DFT results

We ran PBEsol ΔSCF on r2SCAN+rVV10 geometries on a surface Ru atom (bonded to 9 Ru, and to Cl and Hf of the adsorbate; level with the adsorbate-free surface's top heavy atom) beside intact adsorbed HfCl4 on bare Ru(0001) (coverage 0.99 per nm²) (remark: its lab check passed, but had no case like this) and found that its core-level Ru 3d5/2 binding energy (from the Fermi level, calibrated to one measured line) is 279.78 eV and its core-level Ru 3d5/2 binding-energy shift (relative to the substrate's own line) is -0.21 eV.